Crystal	Symmetry	System	Theory	Remark	Result
Ca2CoNi2As3	Immm	(001) surface	DFT (r2SCAN)	-	r²SCAN adsorption energy of H 0.11 eV; r²SCAN adsorption energy of O -0.42 eV; difference in adsorption energies (H minus O) at the r²SCAN level 0.53 eV
ZrGe2	Cmcm	(010) surface, slab: large	DFT (r2SCAN)	-	r²SCAN adsorption energy of H -0.11 eV
rhombohedral InNb6Te8	R-3, no. 148	(10-11) surface plane, slab: large	DFT (r2SCAN)	-	r²SCAN adsorption energy of H -0.26 eV; OOH adsorption energy (r2SCAN) 2.563 eV; difference in adsorption energy (H minus OOH) at the r2SCAN level -2.83 eV
hcp Gd	-	(0001) surface plane, slab: large	DFT (r2SCAN)	-	r²SCAN adsorption energy of H -1.03 eV; r²SCAN adsorption energy of N -2.91 eV; difference in adsorption energies (H minus N) at the r²SCAN level 1.877 eV
Hf2C	R-3m	(0001) surface, slab: large	DFT (r2SCAN)	-	r²SCAN adsorption energy of H -1.563 eV
monoclinic HfTaSe4	C2/m, no. 12	(1 0 0) surface plane	DFT (r2SCAN)	-	r²SCAN adsorption energy of H 0.73 eV; r²SCAN adsorption energy of Cl 1.02 eV; difference in adsorption energies (H minus Cl) at the r²SCAN level -0.29 eV
rhombohedral CuBi3	R-3m, no. 166	(0001) surface plane	DFT (r2SCAN)	-	r²SCAN adsorption energy of H 0.39 eV; OOH adsorption energy (r2SCAN) 3.717 eV; difference in adsorption energy (H minus OOH) at the r2SCAN level -3.32 eV
tetragonal RbNa8Ag4	I4/mmm, no. 139	(1 1 0) surface plane	DFT (r2SCAN)	-	r²SCAN adsorption energy of H -0.281 eV; CO adsorption energy (r2SCAN) -0.25 eV; difference in adsorption energy (H minus CO) at the r2SCAN level -0.03 eV
tetragonal W2Si	I4/mcm, no. 140	slab: large	DFT (r2SCAN)	-	r²SCAN adsorption energy of H -0.96 eV
monoclinic YFeSi2	P2_1/m, no. 11	(1 0 0) surface plane	DFT (r2SCAN)	-	r²SCAN adsorption energy of H -0.49 eV; r²SCAN adsorption energy of N -1.16 eV; difference in adsorption energies (H minus N) at the r²SCAN level 0.67 eV
tetragonal MgPd5Se	P4/mmm, no. 123	(0 0 1) surface plane	DFT (r2SCAN)	-	r²SCAN adsorption energy of H -0.80 eV; CO adsorption energy (r2SCAN) -1.843 eV; difference in adsorption energy (H minus CO) at the r2SCAN level 1.04 eV
orthorhombic NdMn4Si2	Cmmm, no. 65	(0 1 0) surface plane	DFT (r2SCAN)	-	r²SCAN adsorption energy of H -0.27 eV; r²SCAN adsorption energy of N -1.33 eV; difference in adsorption energies (H minus N) at the r²SCAN level 1.06 eV
hexagonal Ni6ZnSb	P-6m2, no. 187	(10-10) surface plane	DFT (r2SCAN)	-	r²SCAN adsorption energy of H -0.67 eV; r²SCAN adsorption energy of O 0.13 eV; difference in adsorption energies (H minus O) at the r²SCAN level -0.80 eV
BaPdSn3	I4mm	-	DFT (r2SCAN)	-	r²SCAN adsorption energy of H 0.105 eV; CO adsorption energy (r2SCAN) -0.96 eV
ε-Ti2N	-	(1 1 0) surface plane	DFT (r2SCAN)	-	r²SCAN adsorption energy of H -1.30 eV
orthorhombic Pd4AlSi	Pmc2_1, no. 26	slab: large	DFT (r2SCAN)	−0.22 eV on another face	r²SCAN adsorption energy of H -0.63 eV
trigonal TaMn3	P3m1, no. 156	(0001) surface plane	DFT (r2SCAN)	-	r²SCAN adsorption energy of H -0.869 eV; CO adsorption energy (r2SCAN) -1.94 eV; difference in adsorption energy (H minus CO) at the r2SCAN level 1.07 eV
trigonal YHf2N3	P-3m1, no. 164	(10-12) surface plane	DFT (r2SCAN)	-	r²SCAN adsorption energy of H -0.66 eV; r²SCAN adsorption energy of N 0.25 eV; difference in adsorption energies (H minus N) at the r²SCAN level -0.916 eV
monoclinic TiGeSi	C2/c, no. 15	(1 1 -1) surface plane	DFT (r2SCAN)	-	r²SCAN adsorption energy of H -0.24 eV; r²SCAN adsorption energy of N -0.91 eV; difference in adsorption energies (H minus N) at the r²SCAN level 0.672 eV
orthorhombic CrO2	Pnma, no. 62	(1 0 1) surface plane	DFT (r2SCAN)	-	r²SCAN adsorption energy of H -1.799 eV
trigonal Co2Al	P-3m1, no. 164	(01-12) surface plane	DFT (r2SCAN)	-	r²SCAN adsorption energy of H -0.77 eV; r²SCAN adsorption energy of O -1.11 eV; difference in adsorption energies (H minus O) at the r²SCAN level 0.35 eV
Hf4BN2	C2/m	(001) surface, slab: large	DFT (r2SCAN)	-	r²SCAN adsorption energy of H -1.48 eV; r²SCAN adsorption energy of S -4.37 eV; difference in adsorption energies (H minus S) at the r²SCAN level 2.89 eV
triclinic Sr13Ir2	P-1, no. 2	(0 1 0) surface plane	DFT (r2SCAN)	-	r²SCAN adsorption energy of H -0.73 eV; CH3 adsorption energy (r2SCAN) 0.03 eV; difference in adsorption energy (H minus CH3) at the r2SCAN level -0.76 eV
monoclinic Ta4In	C2/m, no. 12	(1 0 0) surface plane	DFT (r2SCAN)	-	r²SCAN adsorption energy of H -1.143 eV
CrB-type NbB	Cmcm, no. 63	(1 1 1) surface plane, slab: large	DFT (r2SCAN)	-	r²SCAN adsorption energy of H -0.70 eV
monoclinic Hf8C4N3	C2/m, no. 12	-	DFT (r2SCAN)	-	r²SCAN adsorption energy of H -0.716 eV
CaNiSn3	Cmmm	(010) surface, slab: large	DFT (r2SCAN)	-	r²SCAN adsorption energy of H -0.17 eV
rhombohedral AgBi3	R-3m, no. 166	(10-17) surface plane	DFT (r2SCAN)	-	r²SCAN adsorption energy of H 0.35 eV; OOH adsorption energy (r2SCAN) 3.843 eV; difference in adsorption energy (H minus OOH) at the r2SCAN level -3.49 eV
orthorhombic MnAl2	Immm, no. 71	(1 1 -1) surface plane, slab: large	DFT (r2SCAN)	-	r²SCAN adsorption energy of H -0.166 eV
η-carbide Nb4Ni2C	-	(1 1 1) surface plane	DFT (r2SCAN)	-	r²SCAN adsorption energy of H -1.08 eV
tetragonal HfTaTe	P4/nmm, no. 129	(0 0 1) surface plane, slab: large	DFT (r2SCAN)	-	r²SCAN adsorption energy of H 0.585 eV
D019 Mn3Ga	P63/mmc	(10-10) surface	DFT (r2SCAN)	-	r²SCAN adsorption energy of H -0.46 eV; r²SCAN adsorption energy of S -2.22 eV; difference in adsorption energies (H minus S) at the r²SCAN level 1.75 eV